Simulation summary

When tetragonal HfZrLi<sub>2</sub> in P4mm (constrained to the HfZrAg<sub>2</sub> lattice) is calculated with DFT-PBEsol (remark: without LO-TO splitting), the highest phonon wavenumber at q = 0 (without LO–TO splitting) is 410 1/cm.
When Mg5SSe4 in I4/mmm (+0.75% biaxial strain in the (001) plane) is calculated with DFT-PBEsol (remark: without LO-TO splitting), the highest phonon wavenumber at q = 0 (without LO–TO splitting) is 322 1/cm.